Computed values

tetragonal CaMgSn₆ (#123), neutral calcium antisite on the magnesium site, supercell size: 32 atoms
functional: r²SCAN+SOC
density of states within about 0.4 eV of the Fermi level: 0.415 states/eV per atom

WMoGeSi3 (Cmcm), Ga substituting for Ge, 16.7% Ga
functional: r²SCAN
density of states within about 0.4 eV of the Fermi level: 0.180 states/eV per atom

tetragonal CuAuSn (#139), indium dopant on a gold site, 1 out of 10
functional: HSEsol
density of states within about 0.4 eV of the Fermi level: 0.254 states/eV per atom

U2Ni2In (P4/mbm), Mg substituting for In, 1 in 6
functional: GGA-PBEsol
density of states within about 0.4 eV of the Fermi level: 2.424 states/eV per atom
net spin moment of the cell: 12.12 μB
largest spin moment on one atom: 1.011 μB